Simulation summary

Cr3Pd2, thin film exposing the (110) face, about 8 Å thick, with vanadium in place of the outermost chromium | r²SCAN | work function Φ 4.75 eV
PtS2, sheet | revTPSS | calculated max. energy gap near EF 1.913 eV | calculated energy gap between occupied and unoccupied states 1.913 eV
MgMn2Rh3(110) slab [P4/mmm], slab thickness = 8.5 Å | GGA-PBEsol | work function Φ 4.50 eV
PdSiZr [Pnma], neutral antisite silicon on the palladium sublattice, vs. pure elements, 24 atoms/cell | PET-OMat-S+D3(BJ) (machine-learned potential) | energy of formation 1.20 eV
Mg2P2Sr(11-20) slab [P-3m1], slab thickness = 6.4 Å | SevenNet-l3i5 (machine-learned potential) | surface energy γ 0.79 J m-2
Ta2W3, (001) film, about 8 Å thick ({100} on the underlying cubic axes), with Nb for the outermost W | HSE06 | work function Φ 3.93 eV
GeMgPb2S2Se2 [C2] | LDA | calculated energy band gap 0.24 eV
AuSn4Sb3 [Pmn21], Ga substituting for Sn (site 1 of 3), 1 in 16 | MACE-MPA-0 (machine-learned potential) | energy of substitution -0.15 eV
PtNiCu6 [C2/m], neutral Pt-on-Cu antisite (next to 8 Cu, 3 Ni and 1 Pt), 32-atom cell, from the pure elements | GGA-PBEsol | energy of formation -0.22 eV
F8Ge2Zr [C2/m], isolated sheet, thickness 1 layer | HSE06 | electron affinity χ 1.80 eV
Cu2RhSc3, thin film exposing the (10-10) face, thickness ≈ 8 Å, indexed as {211} in the underlying cubic cell, Ni substituted for the outermost Cu | GGA-PBEsol | work function Φ 3.37 eV
Au2Ni4Si7(001) slab [C2/m], slab thickness = 22.4 Å | HSE06 | density of electronic states g(E) within roughly 0.2 eV on either side of the Fermi level 0.246 states/eV per atom
Na2NbO4Tl(100) slab [I-42m], slab thickness = 11.8 Å | r²SCAN | electron affinity χ 3.26 eV
CW2, thin film exposing the (11-20) face, about 10 Å thick, with molybdenum in place of the outermost tungsten | HSE06 | work function Φ 3.42 eV
Ge2Ni2Pd(010) slab [Pm], slab thickness = 5.5 Å | BLYP | density of electronic states g(E) within roughly 0.2 eV on either side of the Fermi level 0.658 states/eV per atom
MgSeTe3Zn3 [Cm] | HSE06 | calculated lowest direct band-gap energy E_dir 1.915 eV | hole effective mass (harmonic mean over directions) 0.315 mₑ
Al2B3GaN6(10-10) slab [P31m], slab thickness = 8.6 Å | LDA (remark: doubtful: it includes the strain energy of another functional's geometry) | surface energy γ 1.22 J m-2
Co5Ni [Pm] | r²SCAN | spectral reflectance at 589 nm 68.41 % | refractive index at a wavelength of 589 nm 3.518 | refractive index at a wavelength of 193 nm 1.263
Ba2TiSnS6 [P4mm] | GGA-PBEsol | volume 24.3 Å3/atom
KS2Sm(11-20) slab [R-3m], slab thickness = 4.1 Å | HSE06 (remark: doubtful: it includes the strain energy of another functional's geometry) | surface energy γ 0.22 J m-2
Sn3Ti5 [P6_3/mcm], substitutional lanthanum on the titanium site (15-fold site), 1/20 substitution | r²SCAN | unit-cell edge length c 5.483 Å | avg. dopant–NN distance (15 neighbors) 3.347 Å | ΔV/V (per-atom volumes) 3.115 %
ordered SrAs2.5P0.5 [Cm] | LDA | heat of formation -0.63 eV per atom
Al4CoTi [Amm2] | MACE-MPA-0 (machine-learned potential) (remark: without LO-TO splitting) | ω_max(Γ) 368 cm^-1
CrCoP [Pnma], (010) surface, 3.5 Å film | GGA-PBEsol | total magnetic moment per atom 0.86 μB per atom